At the revTPSS level, double perovskite LuBa$_{2}$SbO$_{6}$ shows a volume of 14.4 Å³/atom. At the r²SCAN level, AgSc$_{3}$Mg$_{4}$ in Im$\bar{3}$m shows a density of 3.189 g/cm³, a mean distance to the nearest neighbour of 3.063 Å, a lattice constant a of 7.074 Å, a mean distance from Sc to its 8 nearest neighbours of 3.063 Å and a mean distance from Ag to its 8 nearest neighbours of 3.063 Å. At the r²SCAN level, CaAl2Si2O8 in P-3 shows an electron effective mass of 0.47 m_e. According to LDA, ZnLiCsF$_{6}$ in P312 (at the lattice parameters of CsLiHgF$_{6}$) has a lowest optical phonon at the zone centre (negative if imaginary) of 53.06 cm⁻¹. According to PBEsol, Na$_{4}$Br$_{3}$F in Pm$\bar{3}$m has a volume of 23.5 Å³/atom. According to PBEsol, TaLi$_{3}$Se$_{2}$Te$_{2}$ in Cmm2 has a static dielectric constant of 4.8. At the HSE06 level, LiBSnO$_{4}$ in I$\bar{4}$ shows a calculated band gap of 4.75 eV. At the r²SCAN level, Cu2HgGeSSe3 in Cm (at 2 GPa) shows a volume of 21.7 Å³/atom. At the RS-DDH level, Al$_{2}$GaIn$_{2}$P$_{5}$ in I$\bar{4}$m2 shows a calculated band gap of 2.20 eV. At the MS-PBEl level, ScYRb$_{2}$S$_{4}$ in P$\bar{3}$m1 shows a volume of 26.7 Å³/atom. According to PET-OMat-S (machine-learned potential), Cd6S3Se2Te in P-4m2 has a volume of 29.0 Å³/atom. According to HSE06, SnCoCa in P4/nmm (remark: without LO-TO splitting) has a highest zone-center phonon of 200 cm-1. According to r²SCAN, Ba$_{2}$OS in R$\bar{3}$m has a volume of 26.6 Å³/atom. According to PET-OMAD-S+D3(BJ) (machine-learned potential), Na$_{2}$KSbSeS$_{3}$ in Cm has a volume of 23.4 Å³/atom. At the r²SCAN level, lithium metathiogermanate in Imm2 (remark: without LO-TO splitting) shows a highest zone-center phonon of 437 cm-1. According to r2SCAN+rVV10, SrCa2O3 in P-3m1 has a formation energy of -3.18 eV/atom.